Relaxed structures from a DFT study of the etch step (*N)SiCl3 + Cl2(g) → *NCl + SiCl4(g) (Cl2 breaking the last Si-N back bond; once the site has reacted with 2 HCl) on β-Si3N4(0001) with 6.0 Cl and 6.0 NH per nm²

They can include metastable forms, forms that only their symmetry keeps from distorting, and reference structures, such as a clean host or a free molecule. Many lattices were held, and may come from another functional. Learned potentials proposed many of the starting structures, and made any amorphous part.

A slab (13 Cl, 29 H, 60 N and 45 Si atoms), relaxed in r2SCAN+rVV10 with the first 60 atoms held:
147
Lattice="13.1581 0 0 -6.5791 11.3953 0 0 0 27.5" pbc="T T F"
H 10.907 0.976 6
H 6.859 1.361 6
H 1.971 1.461 6
H 4.328 4.775 6
H 0.28 5.159 6
H 8.55 5.26 6
H -2.251 8.573 6
H 6.859 8.958 6
H 1.971 9.058 6
H 4.546 1.866 6.36
H -0.657 2.727 6.36
H 9.269 3.005 6.359
H -2.033 5.664 6.36
H 5.922 6.525 6.36
H 2.689 6.803 6.359
H 4.546 9.463 6.36
H -0.657 10.323 6.36
H -3.89 10.602 6.359
N 8.772 0 7.197
Si 10.487 0.212 7.197
Si 7.731 1.379 7.197
Si 1.52 2.207 7.197
N -0.203 2.392 7.197
N 4.609 2.426 7.197
N 8.752 2.779 7.197
N 2.193 3.798 7.197
Si 3.908 4.011 7.197
Si 1.152 5.177 7.197
Si 8.099 6.006 7.197
N -1.97 6.225 7.197
N 6.376 6.191 7.197
N 2.173 6.577 7.197
N -4.386 7.597 7.197
Si -2.672 7.809 7.197
Si 7.731 8.975 7.197
Si 1.52 9.804 7.197
N -0.203 9.989 7.197
N 4.609 10.023 7.197
N -4.406 10.375 7.197
N 4.386 0 8.649
N 10.985 1.02 8.649
N 1.97 1.372 8.649
N 6.783 1.406 8.649
Si 5.059 1.591 8.649
Si -1.152 2.42 8.649
Si 9.251 3.586 8.649
N -2.193 3.799 8.649
N 4.406 4.818 8.649
N 0.203 5.205 8.649
N 8.549 5.171 8.649
Si -1.52 5.389 8.649
Si 5.427 6.218 8.649
Si 2.672 7.384 8.649
N 4.386 7.597 8.649
N -2.173 8.617 8.649
N 1.97 8.969 8.649
N 6.782 9.003 8.649
Si 5.059 9.188 8.649
Si -1.152 10.017 8.649
Si -3.908 11.183 8.649
N 8.771 0.005 10.103
Si 10.489 0.208 10.094
Si 7.735 1.391 10.096
Si 1.501 2.213 10.096
N -0.22 2.406 10.088
N 4.63 2.426 10.084
N 8.757 2.796 10.099
Si 3.917 4.002 10.122
Si 1.158 5.185 10.124
Si 8.085 6.002 10.097
N -1.927 6.222 10.104
N 6.356 6.172 10.095
N 2.178 6.588 10.093
N 8.773 7.588 10.11
Si -2.665 7.796 10.098
Si 7.741 8.979 10.099
Si 1.515 9.811 10.093
N -0.21 9.982 10.091
N 4.618 10.018 10.093
N -4.387 10.368 10.095
N 2.197 3.801 10.183
N 10.978 1.023 11.543
N 1.999 1.337 11.453
N 6.777 1.404 11.544
Si 5.058 1.57 11.53
Si 2.681 7.406 11.538
N -2.182 8.621 11.547
N 1.979 8.979 11.542
Si -1.157 2.421 11.553
Si 9.255 3.606 11.557
N -2.185 3.81 11.642
N 4.386 4.809 11.608
N 0.251 5.188 11.618
N 8.553 5.186 11.55
Si -1.485 5.385 11.568
Si 5.414 6.22 11.555
N 4.393 7.609 11.624
N 6.801 9.029 11.558
Si 5.081 9.197 11.551
Si -1.146 10.001 11.551
Si -3.898 11.182 11.551
N -2.18 11.373 11.643
H 2.176 1.94 12.251
N 4.447 2.417 12.861
N -0.166 2.487 12.929
N 8.733 2.721 12.913
N -2.069 6.268 12.898
N 6.464 6.306 12.878
N 2.219 6.509 12.9
N -0.135 9.979 12.918
N 4.574 10.079 12.914
N 8.761 -0.001 13.041
Si 10.452 0.221 12.98
Si 7.732 1.36 12.98
Si 8.129 6.063 12.974
Si -2.691 7.829 12.985
Si 7.74 9.002 13.012
Si 1.542 9.815 12.986
N -4.453 10.396 12.971
Si 3.971 4.012 13.1
Si 1.18 5.19 13.102
N -4.379 7.645 13.08
H 0.359 1.655 13.165
H 4.344 1.833 13.684
N 2.306 3.977 13.742
H -2.159 5.713 13.74
H 2.768 6.726 13.726
H 6.033 6.665 13.721
H -0.665 2.783 13.758
H 9.173 2.99 13.785
H 4.561 9.551 13.778
H -0.579 10.31 13.766
H -3.929 10.613 13.813
Cl 4.992 4.727 14.744
Cl 10.918 1.061 14.798
Cl 6.696 1.373 14.755
Cl 8.609 5.154 14.763
Cl 0.005 5.537 14.759
Cl -2.147 8.727 14.778
Cl 2.062 8.929 14.776
Cl 6.715 8.975 14.811
Si 2.146 3.418 15.389
Cl 3.435 1.848 15.774
Cl 0.399 2.54 15.968
Cl 2.511 4.816 16.826
Cl -3.035 7.137 17.3
Cl 9.454 6.016 18.809

A slab (13 Cl, 29 H, 60 N and 45 Si atoms), relaxed in r2SCAN+rVV10 with the first 60 atoms held:
147
Lattice="13.1581 0 0 -6.5791 11.3953 0 0 0 27.5" pbc="T T F"
H 10.907 0.976 6
H 6.859 1.361 6
H 1.971 1.461 6
H 4.328 4.775 6
H 0.28 5.159 6
H 8.55 5.26 6
H -2.251 8.573 6
H 6.859 8.958 6
H 1.971 9.058 6
H 4.546 1.866 6.36
H -0.657 2.727 6.36
H 9.269 3.005 6.359
H -2.033 5.664 6.36
H 5.922 6.525 6.36
H 2.689 6.803 6.359
H 4.546 9.463 6.36
H -0.657 10.323 6.36
H -3.89 10.602 6.359
N 8.772 0 7.197
Si 10.487 0.212 7.197
Si 7.731 1.379 7.197
Si 1.52 2.207 7.197
N -0.203 2.392 7.197
N 4.609 2.426 7.197
N 8.752 2.779 7.197
N 2.193 3.798 7.197
Si 3.908 4.011 7.197
Si 1.152 5.177 7.197
Si 8.099 6.006 7.197
N -1.97 6.225 7.197
N 6.376 6.191 7.197
N 2.173 6.577 7.197
N -4.386 7.597 7.197
Si -2.672 7.809 7.197
Si 7.731 8.975 7.197
Si 1.52 9.804 7.197
N -0.203 9.989 7.197
N 4.609 10.023 7.197
N -4.406 10.375 7.197
N 4.386 0 8.649
N 10.985 1.02 8.649
N 1.97 1.372 8.649
N 6.783 1.406 8.649
Si 5.059 1.591 8.649
Si -1.152 2.42 8.649
Si 9.251 3.586 8.649
N -2.193 3.799 8.649
N 4.406 4.818 8.649
N 0.203 5.205 8.649
N 8.549 5.171 8.649
Si -1.52 5.389 8.649
Si 5.427 6.218 8.649
Si 2.672 7.384 8.649
N 4.386 7.597 8.649
N -2.173 8.617 8.649
N 1.97 8.969 8.649
N 6.782 9.003 8.649
Si 5.059 9.188 8.649
Si -1.152 10.017 8.649
Si -3.908 11.183 8.649
N 8.771 0.005 10.1
Si 10.488 0.207 10.093
Si 7.736 1.39 10.095
Si 1.502 2.212 10.096
N -0.22 2.405 10.087
N 4.63 2.426 10.084
N 8.756 2.796 10.099
Si 3.917 4.002 10.121
Si 1.158 5.185 10.123
Si 8.086 6.003 10.096
N -1.927 6.222 10.103
N 6.357 6.173 10.096
N 2.178 6.588 10.093
N 8.773 7.589 10.11
Si -2.664 7.797 10.099
Si 7.742 8.98 10.097
Si 1.515 9.81 10.093
N -0.21 9.982 10.092
N 4.617 10.018 10.092
N -4.388 10.37 10.097
N 2.198 3.801 10.183
N 10.976 1.024 11.542
N 2.002 1.339 11.454
N 6.778 1.402 11.543
Si 5.059 1.57 11.529
N 8.556 5.188 11.55
Si 2.678 7.404 11.541
N -2.184 8.622 11.548
N 1.98 8.979 11.542
Si -1.157 2.42 11.552
Si 9.254 3.606 11.557
N -2.186 3.808 11.641
N 4.385 4.81 11.607
N 0.25 5.184 11.616
Si -1.486 5.383 11.567
Si 5.415 6.221 11.555
N 4.392 7.609 11.629
N 6.799 9.029 11.555
Si 5.078 9.197 11.551
Si -1.147 10 11.553
Si -3.898 11.183 11.554
N -2.18 11.373 11.645
H 2.189 1.945 12.248
N 4.456 2.42 12.862
N -0.164 2.484 12.926
N 8.726 2.725 12.915
N -2.07 6.266 12.893
N 6.469 6.302 12.877
N 2.21 6.508 12.903
N -0.137 9.974 12.921
N 4.571 10.082 12.913
N 8.759 0 13.037
Si 10.449 0.224 12.977
Si 7.73 1.361 12.981
Si 8.135 6.067 12.973
Si -2.684 7.831 12.992
Si 7.742 9.002 13.002
Si 1.539 9.815 12.986
N -4.458 10.4 12.977
H 0.374 1.655 13.149
Si 3.974 4.013 13.098
Si 1.179 5.18 13.1
N -4.378 7.649 13.076
H 4.357 1.836 13.685
N 2.31 3.972 13.738
H -2.142 5.718 13.742
H 6.034 6.648 13.723
H 2.76 6.724 13.728
H -0.66 2.765 13.762
H 9.165 2.996 13.787
H 4.531 9.545 13.771
H -0.592 10.263 13.779
H -3.931 10.609 13.821
Cl 4.987 4.74 14.744
Cl 10.909 1.069 14.794
Cl 6.7 1.373 14.757
Cl 8.624 5.176 14.774
Cl -0.003 5.504 14.758
Cl -2.151 8.687 14.792
Cl 2.065 8.932 14.775
Cl 6.682 8.96 14.793
Si 2.157 3.406 15.385
Cl 3.475 1.868 15.771
Cl 0.427 2.49 15.957
Cl 2.494 4.807 16.828
Cl -4.748 10.165 17.004
Cl -3.606 10.891 18.473

A slab (9 Cl, 29 H, 60 N and 44 Si atoms), relaxed in r2SCAN+rVV10 with the first 60 atoms held:
142
Lattice="13.1581 0 0 -6.5791 11.3953 0 0 0 27.5" pbc="T T F"
H 10.907 0.976 6
H 6.859 1.361 6
H 1.971 1.461 6
H 4.328 4.775 6
H 0.28 5.159 6
H 8.55 5.26 6
H -2.251 8.573 6
H 6.859 8.958 6
H 1.971 9.058 6
H 4.546 1.866 6.36
H -0.657 2.727 6.36
H 9.269 3.005 6.359
H -2.033 5.664 6.36
H 5.922 6.525 6.36
H 2.689 6.803 6.359
H 4.546 9.463 6.36
H -0.657 10.323 6.36
H -3.89 10.602 6.359
N 8.772 0 7.197
Si 10.487 0.212 7.197
Si 7.731 1.379 7.197
Si 1.52 2.207 7.197
N -0.203 2.392 7.197
N 4.609 2.426 7.197
N 8.752 2.779 7.197
N 2.193 3.798 7.197
Si 3.908 4.011 7.197
Si 1.152 5.177 7.197
Si 8.099 6.006 7.197
N -1.97 6.225 7.197
N 6.376 6.191 7.197
N 2.173 6.577 7.197
N -4.386 7.597 7.197
Si -2.672 7.809 7.197
Si 7.731 8.975 7.197
Si 1.52 9.804 7.197
N -0.203 9.989 7.197
N 4.609 10.023 7.197
N -4.406 10.375 7.197
N 4.386 0 8.649
N 10.985 1.02 8.649
N 1.97 1.372 8.649
N 6.783 1.406 8.649
Si 5.059 1.591 8.649
Si -1.152 2.42 8.649
Si 9.251 3.586 8.649
N -2.193 3.799 8.649
N 4.406 4.818 8.649
N 0.203 5.205 8.649
N 8.549 5.171 8.649
Si -1.52 5.389 8.649
Si 5.427 6.218 8.649
Si 2.672 7.384 8.649
N 4.386 7.597 8.649
N -2.173 8.617 8.649
N 1.97 8.969 8.649
N 6.782 9.003 8.649
Si 5.059 9.188 8.649
Si -1.152 10.017 8.649
Si -3.908 11.183 8.649
Si 10.491 0.202 10.095
Si 7.741 1.38 10.094
Si 1.502 2.216 10.094
N -0.222 2.401 10.09
N 4.638 2.423 10.098
N 8.753 2.791 10.098
Si 3.917 3.999 10.111
Si 1.156 5.182 10.109
Si 8.091 6.008 10.095
N -1.948 6.223 10.098
N 6.364 6.186 10.094
N 2.177 6.586 10.091
N -4.385 7.594 10.108
Si -2.667 7.804 10.098
Si 7.74 8.982 10.098
Si 1.515 9.803 10.097
N -0.21 9.981 10.096
N 4.62 10.013 10.096
N -4.39 10.375 10.1
N 2.197 11.391 10.103
N 2.198 3.803 10.155
N 10.974 1.021 11.543
N 2.023 1.355 11.454
N 6.797 1.378 11.547
Si 5.083 1.574 11.548
Si -1.17 2.427 11.548
Si 2.671 7.385 11.549
N 1.984 8.969 11.547
Si 9.244 3.603 11.556
N 10.956 3.811 11.636
N 4.406 4.813 11.576
N 0.217 5.18 11.573
N 8.557 5.189 11.551
Si -1.505 5.387 11.557
Si 5.425 6.22 11.554
N 4.387 7.597 11.644
N -2.186 8.626 11.551
N 6.796 9.009 11.557
Si 5.076 9.186 11.555
Si -1.144 10.003 11.56
Si -3.894 11.193 11.555
N -2.175 11.382 11.662
H 2.195 1.98 12.238
N -0.195 2.49 12.927
N 4.608 2.457 12.921
N 8.724 2.723 12.92
N 6.455 6.241 12.904
N -2.021 6.278 12.914
N 2.172 6.466 12.894
N -0.127 9.972 12.925
N 4.584 10.075 12.918
Si 10.471 0.219 12.987
Si 7.744 1.349 12.989
Si 1.138 5.126 13.04
Si 8.129 6.052 12.981
Si -2.686 7.826 12.992
Si 7.742 8.992 13.004
Si 1.551 9.809 12.991
N -4.458 10.391 12.963
H 0.378 1.684 13.135
Si 4.004 4.022 13.053
N -4.379 7.632 13.065
N 2.2 11.388 13.061
N 2.295 3.858 13.35
H 2.716 6.658 13.73
H 4.564 1.9 13.765
H -0.677 2.765 13.772
H 9.172 2.997 13.787
H -2.041 5.743 13.773
H 6.009 6.557 13.757
H 4.569 9.544 13.781
H -0.581 10.255 13.785
H -3.938 10.606 13.808
Cl 2.104 2.76 14.685
Cl 10.978 1.06 14.806
Cl 6.739 1.342 14.796
Cl 4.653 4.875 14.825
Cl 8.631 5.167 14.781
Cl 0.088 5.261 14.805
Cl -2.179 8.703 14.795
Cl 2.075 8.904 14.77
Cl 6.721 8.959 14.804
